Simulation summary

| Formula | Symmetry | System | Functional | Remark | Result |
|---|---|---|---|---|---|
| α-In₂Se₃-type In₂S₂Se monolayer ordered S-In-Se-In-S upward | - | uniform polarization switching, lattice not relaxed, at the highest-energy point of the path | r2SCAN+rVV10 | not checked against measurements | closest In–S contact around 4-coordinate In 2.50 Å; longest In-S distance for 4-coordinate In 2.54 Å; In–Se distance at In with 4 neighbours 2.51 Å; closest In–S contact around 6-coordinate In 2.53 Å; longest In-S distance for 6-coordinate In 2.56 Å; closest In–Se contact around 6-coordinate In 2.81 Å |
| ZnF₂ surface with (101) orientation | - | reaction Zn(acac)2* → Zn vacancy + Zn(acac)2(g) at a top Zn atom (originally bonded to 5 F), 1.32 nm² surface cell | ωB97M-V//r2SCAN+rVV10 | not checked against measurements; a state may be metastable | desorption energy (E_des) of the etch product 3.25 eV |
| beta-Ga₂O₃ | - | Li_Ga–Al_Ga complex, charge 0, spin 1, on the Ga site with 4 O at a mean 1.84 Å and the Ga site with 6 O at a mean 2.00 Å, about C1 symmetry, nucleus: Li with 4 O at 1.84 to 1.98 Å, part of the defect, 1.96 Å from the atom with the most spin | DFT-HSE06 | - | ⁷Li principal hyperfine coupling constant of smallest magnitude -1.05 MHz; A(⁷Li) principal value (middle in magnitude) -2.76 MHz; ⁷Li principal hyperfine coupling constant of largest magnitude -5.38 MHz |
| gas-phase reaction TiPhCl3 → TiCl3 + Ph | - | - | a collision-limit estimate on ωB97M-V//PBE0-D3(BJ) | not checked against measurements; unsure, as CCSD(T) disagrees | maximum possible log10 k∞ at 300 °C, k∞ in s⁻¹ -2.9; maximum possible log10 k∞ at 400 °C, k∞ in s⁻¹ 0.3 |
| bare amorphous HfO₂ surface | - | etch step *HfBr3 + HBr(g) → *HfBr3-Br + H (on 1 O), where Br is shared with Hf and Hf (HBr splitting its H-Br bond; once the site has reacted with 3 HBr), 1.19 nm² surface cell | r2SCAN+rVV10 | not checked against measurements; a surface atom is also pulled from its site; one patch of a glass that a learned potential made; other bonds change too; the product isn't quite the equation's | reaction energy from the separated reactants to the product -1.48 eV |
| adsorbed SiH₂Cl₂ on Si-terminated Mo₃Si(110) carrying 17.0 pre-adsorbed O per nm² | - | surface cell area 1.35 nm² | optB88-vdW//rev-vdW-DF2 | the same calculation in rev-vdW-DF2 missed its lab check on clean surfaces; the surface itself rearranges; the layer rearranges into a lower form than its reference; it may split as it lands; an adsorbed state may be short-lived; the search may have missed a lower arrangement of the layer; may include a further rebuilding of the surface; it binds differently on the clean surface | change in adsorption energy relative to the clean surface (positive = weaker binding) 0.91 eV |
| amorphous In-Ga-Zn oxide (In:Ga:Zn = 2:3:1) | - | Ga atom (bonded to 4 O; 3.60 Å from the defect) at an O vacancy (charge 0; the missing O was bonded to 1 In and 2 Ga; nearest metals Ga at 1.6 Å, In at 1.7 Å, Ga at 2.8 Å, Ga at 3.2 Å and Ga at 3.6 Å) | LAK on r2SCAN geometries | such values missed their lab check; a learned potential made the glass; includes a lasting rearrangement of the glass | quadrupole interaction constant C_Q of the ⁷¹Ga nucleus -15.4 MHz |
| a-Ga-Zn-O (cation ratio Ga:Zn = 1:5) | - | O atom (neighbours Zn at 1.84 Å (which has 4 O), Zn at 1.88 Å (4 O), Zn at 1.89 Å (4 O); 3.46 Å from the defect) at an O vacancy holding one H (charge -1; as H on metal; the missing O was bonded to 4 Zn; nearest metals Zn at 1.6 Å, Zn at 1.8 Å, Zn at 2.1 Å, Zn at 2.3 Å and Zn at 3.1 Å) | LAK ΔSCF on r2SCAN geometries | not checked against measurements; a learned potential made the glass; it may ionize in a larger cell; metals trap two of the electrons, and in HSE06 such forms are almost never as stable as charge +1; without the cell's charged background, about 0.2 eV higher per unit of positive charge | O 1s core-level binding energy shift relative to the O average in the defect-free film -0.73 eV |
| polar tetragonal (P4mm) PbZr₀.₅Ti₀.₅O₃(001) slab between the (001) faces of two short-circuited platinum electrodes | - | 16 cation planes thick, ending in (Zr,Ti)O2 below and PbO above, ordered alloy, fcc Pt strained to fit the film, abrupt single-domain model, polarized away from the top interface | TASK on r2SCAN+rVV10 geometries | not checked against measurements | electric field in the film perpendicular to the interfaces (positive in the polarisation direction) -4.0 MV/cm |
| surface reaction Al(CH₃CH(CH₂)CH₃)3(a) → Al(CH₃CH(CH₂)CH₃)2(a) + CH₃CH(CH₂)CH₃(a) on Al/Ni-terminated NiAl(110) with a preadsorbed PF₃ density of 1.8 nm⁻² | - | surface cell area 1.64 nm² | harmonic transition-state theory on rev-vdW-DF2 | this method missed its lab check on clean surfaces' barriers; an adsorbed state may be short-lived; the saddle has no imaginary mode on a rigid slab; may be too fast, as any rise to the separated fragments isn't counted | log₁₀ of the forward rate constant kf (s⁻¹) at 200 °C 10.0; log₁₀ of the forward rate constant kf (s⁻¹) at 300 °C 10.4; log₁₀ of the forward rate constant kf (s⁻¹) at 400 °C 10.7 |
| Ru | P6₃/mmc | substitutional-interstitial Mn-H pair (Mn on the Ru site), supercell, N_sites = 96 | RPBE on rescaled r2SCAN geometries | not checked against measurements; the functionals find different magnetic states | binding energy of the lowest-energy configuration found (positive = attractive) 0.092 eV |
| ordered Hf₀.₅Zr₀.₅O₂ | Pc | Vac_Hf defect, μ_tot(q = -2) = 0 μB, μ_tot(q = -3) = 1 μB, q = -3 in a metastable atomic configuration | DD-r2SCAN | a lower electronic state was found; one charge is never the lowest (negative U); one vibration describes it poorly; from an extrapolated curve; such barriers missed their lab check, and real ones can be far lower | classical barrier for electron capture at charge state -2 (configuration-coordinate diagram) 0.05 eV; Marcus barrier for electron capture in charge state -2 0.00 eV |
| hydroxylated (11̄02) face of α-Al₂O₃ with 4.1 singly coordinated and 4.1 multiply coordinated OH groups per nm² | - | band of the O-H stretch of OH bonded to three Al (one mode per cell) at the reacting site after the step O-H* + HfCl4 → O-HfCl3* + HCl, cell area 1.2 nm² | DFT-PBEsol | such values missed their lab check in r2SCAN+rVV10; the product may have lower forms | harmonic vibrational frequency 3654 cm⁻¹ |
| the second transition state in the aqueous cleavage of the Ta-O bond of TaO(OH)2-OTaO(OH)2 (a cluster model of Ta2O5) by H2O2 (keeping its O-O bond) | - | 3 further explicit waters, etchant at 1 mol/L, a path on which the metal first binds the new group; at this point: H transfer | B3LYP-D4/C-PCM | - | abs(ν_imag) 519 cm⁻¹ |
| reaction CuI* → Cu* + I* on Al/Cu-terminated θ-CuAl2(101) | - | - | rev-vdW-DF2 | this method puts whole depositions too far uphill | ΔrE for separately adsorbed species -0.10 eV |
| Ge(111), with one H on each top Ge atom | - | reaction Ge-H* + AlMe3 → Ge-AlMe2* + CH4 (ligand exchange on a hydrogen-ended surface), 1.25 nm² cell | rev-vdW-DF2//r2SCAN+rVV10 | not checked against measurements | binding energy before reaction (negative if bound) -0.44 eV; energy change on going from the separated reactants to the separated products -0.94 eV; E_rxn with the gaseous product still adsorbed, relative to the separated reactants -1.08 eV; desorption energy of the gas-phase product 0.15 eV |
| Ag(111) (clean surface) | - | ordered monolayer of the alkyne C20H38 (R-C≡CH → RCC* + ½ H2, R = octadecyl), packing density 4.63 molecules/nm², 1 per supercell | BEEF-vdW on rev-vdW-DF2 geometries | this kind of calculation missed its lab check; such changes were mostly too negative | WF shift vs. uncoated substrate -1.41 eV |
| Pt on Ni's site in amorphous Ni50Ta50 | - | mean over sites | DFT-r2SCAN | a learned potential made the glass | Bader charge on the Pt atom -1.54 e; atoms-in-molecules (AIM) volume of Pt 19.5 Å^3; on-site magnetic moment of Pt 0 μB; minimum interatomic distance to Pt 2.48 Å |
| bilayer of GaSe-type GaInTe2 (Te-Ga-In-Te from the bottom) on GaSe-type GaInTe2 (Te-In-Ga-Te from the bottom) in AbbA AccA stacking | - | stacking notation starts at the bottom, capitals mark anions | r2SCAN+rVV10 | not checked against measurements | energy relative to AbbA BaaB stacking 90.57 meV per unit cell; perpendicular distance between facing atomic planes of neighbouring layers 4.341 Å |
| a-In-Ga-O (cation ratio In:Ga = 1:5) | - | In atom (bonded to 6 O; 3.42 Å from the defect) (the higher in coupling of 2 such) at interstitial H (charge -1; as H on metal; nearest metals Ga at 1.6 Å, Ga at 2.9 Å, In at 3.4 Å, In at 3.4 Å and Ga at 3.5 Å) | LAK on r2SCAN geometries | such values missed their lab check, which had only other elements; a learned potential made the glass; usually not the lowest form at this charge; the sign means little, as η is near 1 | quadrupole coupling constant C_Q of ¹¹⁵In -154 MHz |
| atomic H on the Si/Ti-terminated C54-TiSi2(131) surface | - | axes a < b < c, the most weakly bound atom of an adsorbed layer of 9.5 H atoms/nm² (7 per cell), with the others left on the surface, most stable site | rev-vdW-DF2 | - | H vibrational frequency (lowest of three modes, frozen lattice) 497 cm⁻¹; frequency ν of the second stiffest of the three localized H modes with the host held fixed 965 cm⁻¹; H local vibrational mode (LVM) frequency, highest of three, host frozen 1403 cm⁻¹ |
| Sc-terminated ScSi(010) surface covered by a layer of O atoms | - | axes c < a < b, 10.3 O atoms/nm² | rev-vdW-DF2 | this method missed its lab check on pure metals; metastable, as a structure with a displaced host atom lies lower | integral adsorption energy per O atom relative to gaseous H₂O − H₂, negative if exothermic -1.73 eV |
| gas-phase dissociation MnCp(CO)(PH3) → MnCp(CO) + PH3 | - | - | B2GP-PLYP-D3(BJ)//ωB97X-D3(BJ) | not checked against measurements; a ground state's spin is unsure; spin-contaminated | BDE at 0 K 0.82 eV |
| Fe_3/TiO₂(110) (rutile, clean surface) | - | no reaction with the surface | r2SCAN+rVV10 | this method missed its lab check; depends on the slab's thickness | flat-lying to heaped or upright conversion energy 0.77 eV |